Calculated properties

lanthanum platinum nitride La₂PtN₂ [I4/mmm]
functional: MACE-MPA-0 (machine-learned potential)
volume: 18 Å^3/atom

AlB2-type ScB2 [P6/mmm], (10-11) surface, 17.1 Å film
functional: vdW-DF3-opt2
E_vac − EF: 4.0 eV
experimental value: ScB2 (P6/mmm): work function 2.9 eV (Richardson constant 4.6 A/cm2K2)

intermetallic La₃ScZn₄ [P4/mmm], neutral Zn vacancy (5-fold site), 32 atoms per supercell
functional: PBEsol
DOS near EF (about ±0.4 eV): 0.964 states/eV per atom

uranium cadmium oxide UCdO₄ [Cmmm], neutral O self-interstitial, 24-atom simulation cell, with respect to the elemental phases
functional: r2SCAN
E_form: 1.1 eV

ordered CdS₀.₅Se₀.₅ [Pm], In atom occupying a Cd lattice site (site 1 of 6), substitution level 1/12
functional: HSE06
theoretical largest gap near EF: 1.405 eV
theoretical energy gap between occupied and unoccupied states: 0.000 eV

Au4ZnGe [Fddd]
functional: PBEsol
frequency of the lowest Γ-point optical mode (negative values denote imaginary frequencies): 25.32 cm-1

rubidium zirconium bromide Rb₂ZrBr₆ [Fm3̄m], (111) facet, 6.1 Å thick film
functional: HISS
ionization potential (IP): 7.7 eV

Mg3Y3AuCu2 [P-62m], (10-10) surface, 6.4 Å film
functional: r2SCAN
E_vac − EF: 3.0 eV